First-principles data

Calculations on CNTiV (R3m) with r²SCAN yield a ΔE_f of -1.23 eV atom⁻¹.